Simulation summary

uncovered (0001) face of ruthenium, C atom (bonded to 3 H and O; one of 4 alike) of intact adsorbed Hf(OMe)4, coverage 0.99 per nm² by r2SCAN+rVV10 → C–H bond length 1.09 angstrom, C–O bond length 1.40 angstrom, height relative to the topmost heavy atom of the surface before adsorption 4.8 angstrom
amorphous SiO$_{2}$ with 4.1 OH groups/nm², C atom (in a molecule with no bond to the surface; bonded to H, 2 C and Hf; one of 5 alike) of intact adsorbed HfCp(NMe2)3, coverage 0.69 per nm² by r2SCAN+rVV10 (remark: one small patch, and a learned potential made the glass; the surface is metastable, as it has a lower form; at best metastable, as a reacted form is lower) → C–H bond length 1.08 angstrom, smallest bond length d(C–C) 1.41 angstrom, largest bonded C–C distance 1.42 angstrom, C–Hf bond length 2.51 angstrom, height relative to the topmost heavy atom of the surface before adsorption 4.1 angstrom